Simulation summary

C14H12ClNO (space group Pc, no. 7); r2SCAN+rVV10; formation enthalpy: -0.10 eV/atom
Ba2LaZn6 (space group P6/mmm); r2SCAN; formation enthalpy: -0.21 eV/atom
W-Rh-Ga compound W2Rh9Ga (space group P4/mmm, no. 123); r2SCAN; formation enthalpy: -0.32 eV/atom
FrK(ClO4)2 (space group R-3m, no. 166); r2SCAN; formation enthalpy: -0.73 eV/atom
strontium gold germanide (Sr2Au3Ge) (space group Pmm2, no. 25); r2SCAN; formation enthalpy: -0.75 eV/atom
Mn-Pd-Sn compound Mn5Pd6Sn (space group P2/m, no. 10); r2SCAN; formation enthalpy: -0.51 eV/atom
strontium osmium nitride (Sr2OsN2) (space group C2/m, no. 12); r2SCAN; formation enthalpy: -0.55 eV/atom
Mg-W-Ir compound Mg5WIr6 (space group Immm, no. 71); r2SCAN; formation enthalpy: -0.42 eV/atom
Hf-Rh-In compound HfRh5In4 (space group P4/mmm, no. 123); r2SCAN; formation enthalpy: -0.64 eV/atom
La-Ni-Ga compound La2NiGa7 (space group I41md, no. 109); r2SCAN; formation enthalpy: -0.66 eV/atom
La-Mg-Pt-In compound La3Mg3PtIn2 (space group P-62m, no. 189); r2SCAN; formation enthalpy: -0.65 eV/atom
Pd-Ag-Sn compound Pd6Ag5Sn (space group P2/m, no. 10); r2SCAN; formation enthalpy: -0.20 eV/atom
Hf-Zr-Co compound Hf2Zr3Co2 (space group C2/m, no. 12); r2SCAN; formation enthalpy: -0.15 eV/atom
TiIr6Al5 (space group Immm); r2SCAN; formation enthalpy: -1.03 eV/atom
ordered SrIn0.75Al0.25 (space group Pmm2, no. 25); r2SCAN; formation enthalpy: -0.46 eV/atom
V-Ni-Rh compound V2Ni8Rh (space group C2/m, no. 12); r2SCAN; formation enthalpy: -0.15 eV/atom
InSnSeI (space group P3m1, no. 156); r2SCAN+rVV10; formation enthalpy: -0.40 eV/atom
Sc2CoPd (space group Fm-3m); r2SCAN; formation enthalpy: -0.59 eV/atom
strontium nickel phosphide (SrNi2P) (space group R-3m, no. 166); r2SCAN; formation enthalpy: -0.62 eV/atom
Cs4AuI2Cl (space group P2/m, no. 10); r2SCAN+rVV10; formation enthalpy: -1.50 eV/atom
Mn3Si3O10 (space group C2/c); r2SCAN+U; formation enthalpy: -2.59 eV/atom
cesium sodium tin bromide (CsNaSnBr6) (space group P312, no. 149); r2SCAN+rVV10; formation enthalpy: -1.26 eV/atom
Sr-Zn-In compound Sr4Zn3In (space group I4/mmm, no. 139); r2SCAN; formation enthalpy: -0.26 eV/atom
Sr-Sn compound SrSn3 (space group P4mm, no. 99); r2SCAN; formation enthalpy: -0.40 eV/atom